Crystal & Case & Theory & Remark & ¹³⁹La isotropic hyperfine coupling constant [MHz] & Anisotropic ¹³⁹La hyperfine coupling constant b (A∥ = a + 2b) [MHz] \\
\hline
A-type lanthanum sesquioxide & complex formed by Ge incorporated on the La sublattice and a vacant O site, charge 0, spin 1/2, on the O site with 4 La at a mean 2.39 Å, about Cs symmetry, nucleus: La with 6 O at 2.32 to 2.84 Å, 3.91 Å from the atom with the most spin & PBEsol on HSE06 geometries & this charge is never the stable one; the isotropic part lacks core polarization & 161 & 7.83 \\